Computed values

| Crystal | Space group | Case | Functional | Remark | Result |
|---|---|---|---|---|---|
| tetragonal Pd₈Os | I4/mmm | - | r²SCAN | - | spin polarisation near the Fermi level -0.86 %; shear modulus (Hill average) 66.78 GPa; Young's modulus (Hill average) 180.0 GPa; elastic constant C11 301.4 GPa; elastic constant C12 116.5 GPa; elastic constant C13 171.6 GPa |
| tetragonal OsU₂C₂ | I4/mmm | +3.6% biaxial strain in the (001) plane | r²SCAN | doubtful | spin polarisation near the Fermi level 59.25 %; energy relative to the unstrained cell 40.10 meV/atom; mean in-plane stress, positive in tension 9.923 GPa |
| monoclinic Au₈Fe₃ | C2/m | spins ferromagnetic | mBEEF | - | spin polarisation near the Fermi level -49.56 %; largest spin moment on one atom 3.386 μB |
| hexagonal Ir₃Fe | P6₃/mmc | on the lattice of MoIr3 | OFR2 | - | spin polarisation near the Fermi level 55.69 %; largest spin moment on one atom 2.895 μB |
| hexagonal Ni₅Pr | P6/mmm | +2.4% biaxial strain in the (0001) plane, other dimensions held | MGGAC | doubtful | spin polarisation near the Fermi level -43.17 %; largest spin moment on one atom 1.854 μB |
| trigonal Mn₆CN₂ | P3̄1m | - | DFT-LDA | - | spin polarisation near the Fermi level 16.45 % |
| trigonal Ga₂Co₂Se₅ | P3̄m1 | on the lattice of Mn2Ga2Se5 | rVV10 | doubtful | spin polarisation near the Fermi level 55.39 %; magnetocrystalline anisotropy (positive for an easy axis) -0.005 meV/atom |
| tetragonal Eu₄Sb₂O | I4/mmm | +2.4% biaxial strain in the (001) plane | r²SCAN | - | spin polarisation near the Fermi level 98.64 %; largest spin moment on one atom 6.579 μB |
| monoclinic V₂OF₅ | C2 | -3.6% biaxial strain in the (001) plane | r²SCAN | - | spin polarisation near the Fermi level 100 %; largest spin moment on one atom 1.533 μB; mean in-plane stress, positive in tension -1.590 GPa |
| trigonal V₂Sn₂PtS₁₀ | P3̄m1 | - | GAM | - | spin polarisation near the Fermi level 78.47 %; largest spin moment on one atom 1.517 μB |
| rhombohedral Co₃AsO₈ | R3̄m | at 20 GPa | r2SCAN-L | - | spin polarisation near the Fermi level -77.87 %; largest spin moment on one atom 0.493 μB |
| tetragonal Co₃FeSc₄ | P4/mmm | - | rMS-RPBEl | - | spin polarisation near the Fermi level 18.18 %; largest spin moment on one atom 0.829 μB |